LaYAuZn (F-43m)
functional: PET-MAD-S 1.6 (machine-learned potential)
G_Hill: 19.12 GPa
VRH Young's modulus: 52.13 GPa
C11: 81.80 GPa
C12: 54.21 GPa
C44: 23.80 GPa
polycrystalline Poisson's ratio ν (Hill average): 0.363

Ba3PbSn2O9 (P-3m1)
functional: SevenNet-0 (machine-learned potential)
G_Hill: 71.62 GPa
VRH Young's modulus: 179.5 GPa
C11: 215.4 GPa
C12: 73.05 GPa
C13: 75.34 GPa
C33: 211.8 GPa

CsLiZn2P2 (P-3m1)
functional: PET-OMat-S (machine-learned potential)
G_Hill: 20.89 GPa
VRH Young's modulus: 53.10 GPa
C11: 86.08 GPa
C12: 22.20 GPa
C13: 24.17 GPa
C33: 47.56 GPa

TiMoRu3Ni3 (P4mm)
functional: PET-OMat-S (machine-learned potential)
G_Hill: 105.6 GPa
VRH Young's modulus: 274.2 GPa
C11: 320.4 GPa
C12: 171.5 GPa
C13: 185.3 GPa
C33: 313.5 GPa

YHTe2 (P21/m)
functional: PET-OMAD-S+D3(BJ) (machine-learned potential)
G_Hill: 16.24 GPa
VRH Young's modulus: 40.72 GPa
highest Gamma-point phonon wavenumber of the calculated cell: 2005 cm⁻¹
polycrystalline Poisson's ratio ν (Hill average): 0.253

Ti2TaNbC4 (P2/m)
functional: PET-OMat-S (machine-learned potential)
G_Hill: 177.1 GPa
VRH Young's modulus: 436.0 GPa
polycrystalline Poisson's ratio ν (Hill average): 0.231
polycrystalline longitudinal elastic wave velocity vl: 7.936 km/s
transverse sound velocity vt of the polycrystalline aggregate: 4.692 km/s
elastic Debye temperature θD: 700.6 K

TbY2AuZn2 (P-3m1)
functional: MACE-MPA-0 (machine-learned potential)
G_Hill: 30.50 GPa
VRH Young's modulus: 79.03 GPa
C11: 109.7 GPa
C12: 43.65 GPa
C13: 40.58 GPa
C33: 111.1 GPa

Sc5GaN6 (Pmmm)
functional: PET-OMAD-S (machine-learned potential)
G_Hill: 145.0 GPa
VRH Young's modulus: 348.1 GPa
polycrystalline Poisson's ratio ν (Hill average): 0.200
polycrystalline longitudinal elastic wave velocity vl: 8.964 km/s
transverse sound velocity vt of the polycrystalline aggregate: 5.488 km/s
elastic Debye temperature θD: 814.0 K

BaMgCO3F2 (P63/m)
functional: SevenNet-0 (machine-learned potential)
G_Hill: 22.59 GPa
VRH Young's modulus: 59.48 GPa
C11: 97.39 GPa
C12: 62.33 GPa
C13: 29.80 GPa
C33: 69.14 GPa

BaSrPtGa (R3m)
functional: MACE-MPA-0 (machine-learned potential)
G_Hill: 7.84 GPa
VRH Young's modulus: 20.28 GPa
C11: 39.48 GPa
C12: 20.72 GPa
C13: 5.10 GPa
C33: 20.93 GPa

NaLiAgAs (F-43m)
functional: PET-MAD-S 1.6 (machine-learned potential)
G_Hill: 16.74 GPa
VRH Young's modulus: 44.80 GPa
C11: 57.37 GPa
C12: 40.68 GPa
C44: 26.59 GPa
polycrystalline Poisson's ratio ν (Hill average): 0.339

Ta3MoGa2C2 (P3m1)
functional: MACE-MPA-0 (machine-learned potential)
G_Hill: 100.0 GPa
VRH Young's modulus: 252.8 GPa
C11: 322.7 GPa
C12: 120.7 GPa
C13: 123.5 GPa
C33: 238.0 GPa

Ti5Pt3 (P-4m2)
functional: EAM (force field)
G_Hill: 33.16 GPa
VRH Young's modulus: 92.77 GPa
C11: 258.6 GPa
C12: 90.71 GPa
C13: 101.5 GPa
C33: 273.4 GPa

HgInAsSe (R3m)
functional: r2SCAN meta-GGA
G_Hill: 21.19 GPa
VRH Young's modulus: 56.10 GPa
C11: 84.17 GPa
C12: 36.34 GPa
C13: 34.74 GPa
C33: 98.61 GPa

TiNb2Sn (P42/mmc)
functional: MACE-MPA-0 (machine-learned potential)
remark: doubtful: the cell is unstable against strain in DFT
G_Hill: 66.29 GPa
VRH Young's modulus: 171.4 GPa
C11: 244.5 GPa
C12: 68.09 GPa
C13: 89.80 GPa
C33: 259.4 GPa

RbLiI2 (Cmcm)
functional: DFT (PBEsol)
G_Hill: 3.51 GPa
VRH Young's modulus: 9.64 GPa
polycrystalline Poisson's ratio ν (Hill average): 0.374
polycrystalline longitudinal elastic wave velocity vl: 2.159 km/s
transverse sound velocity vt of the polycrystalline aggregate: 0.969 km/s